Simulation summary

## phosphorus-substituted Al$_{0.75}$Sc$_{0.25}$N in the wurtzite structure at an anion-site concentration of 2.08%, stress-free, one quasi-random Al36Sc12PN47 cell, single domain
LDA results
remark: not checked against measurements
piezoelectric modulus e$_{33}$: 2.44 C/m²
piezoelectric modulus e$_{31}$: -0.75 C/m²
piezoelectric modulus e$_{15}$: -0.28 C/m²
effective e$_{31}$ of a clamped film: -2.13 C/m²

## reaction H2O* + O* → 2 OH* on Sc/Si-terminated ScSi(010) (axes c < a < b)
rev-vdW-DF2 results
remark: not checked against measurements; the program warned about an electronic state
reaction energy with each species adsorbed separately: -1.20 eV

## reactant complex of the gas-phase reaction Ru(C2H5)Cp(CO) + Si(NH2)4 → RuH(NHSi(NH2)3)(C2H5)Cp(CO), singlet; second reactant: a molecular model of an amino group; surface modeled: silicon nitride
r2SCAN-D4//ωB97X-D3(BJ) results
remark: not checked against measurements
enthalpy change from the free reactants at 298 K: -60.4 kJ/mol

## Cu-doped Al Σ5 (210)[001] symmetric tilt grain boundary (fcc), one solute atom per 0.89 nm²
r²SCAN results
remark: only its sign was checked against measurements
Rice-Wang change in work of separation per solute atom, solute at its most stable site on either fracture surface (negative if embrittling): 0.39 eV
change in work of separation per area, solute in the most favourable surface site on either side of the fracture: 0.07 J m-2

## O atom elimination from NbO$_2$(OH) upon gas-phase electron capture to leave the NbO(OH)⁻ anion
ωB97M-V//ωB97X-D3(BJ) results
remark: not checked against measurements; a ground state's spin is unsure
thermochemical threshold E$_{th}$(0 K): 5.62 eV

## orthorhombic GeAsSe [Pnna, #52], nitrogen-for-selenium substitution
r2SCAN+rVV10 with HSE06 band edges results
remark: this method missed its lab check
most positive stable charge state: 1 e
minimum stable charge state: -1 e

## decomposition of surface-bound Ir(cyclo-C(CH$_2$)CHCHCHCH) to adsorbed Ir and adsorbed cyclo-C(CH$_2$)CHCHCHCH on iridium (211)
RPBE//rev-vdW-DF2 results
activation energy from the adsorbed reactant: 1.22 eV

## isolated neutral P–Sc atom pair, lowest electronic state found, positive if the Sc end is positive
scalar-relativistic r2SCAN results
dipole moment at a separation of 0.15 Å: -1.76 D
dipole moment at a separation of 0.2 Å: -1.75 D
dipole moment at a separation of 0.25 Å: 1.77 D
dipole moment at a separation of 0.3 Å: 3.32 D
dipole moment at a separation of 0.35 Å: 5.39 D
dipole moment at a separation of 0.4 Å: 5.32 D